At the r²SCAN level, the V_N^{0} defect in orthorhombic ZnSnN2 in #33 shows a net magnetic moment of the vacancy supercell relative to the pristine supercell of 0.00 μ_B.
According to HSE, Sr15Cu8PdO24 in #5 (remark: the magnetic order is undecided) has a net magnetic moment μ of 0.0 μB/atom.
At the r²SCAN level, Sm2Mo2C3 in #12 shows a shear elastic modulus of 96 GPa and a modulus of elasticity of 238 GPa.
According to r²SCAN, CaGa2H2 in P-3m1 has a V/N of 14 Å³ per atom.
According to r²SCAN, Ag4HgSi2S7 in #9 has a lowest antisite pair formation energy of -0.01 eV.
According to HSE, thortveitite-type Sc2Si2O7 has a Raman scattering efficiency of the strongest peak above 50 cm⁻¹ (HSE06) of 22.7 10⁻⁹ per cm and steradian, a total Raman dS/dΩ (HSE06, non-LO modes with ω > 50 cm⁻¹) of 132.8 10⁻⁹ per cm and steradian, an area of the dominant Raman line normalised to that of the whole spectrum, from the HSE06 hybrid functional of 17 % and a maximum phonon frequency ω_max at Γ (HSE06, no NAC) of 1162 cm^-1.
According to r²SCAN, the V_Ca^{0} defect in CaPtGe in #62 has a net magnetic moment of the vacancy supercell relative to the pristine supercell of 0.00 μ_B.
According to r²SCAN, Au3Al2 in #62 has a V/N of 17 Å³ per atom.
According to r²SCAN, Cu19Ge in P4/mmm has a density ρ of 9.15 g/cm^3, a cohesive energy E_c of 3.88 eV per atom and a DOS at the Fermi level of 0.305 per eV per atom.
At the r²SCAN level, a neutral S vacancy in Li4Zr3S8 in R-3m shows a net magnetic moment of the vacancy supercell relative to the pristine supercell of 0.95 μ_B.
According to HSEsol, Al32Si16Te15Se in P-4 has a V/N of 26 Å³ per atom.
According to r²SCAN, Zr2PbC MAX phase has a V/N of 19 Å³ per atom.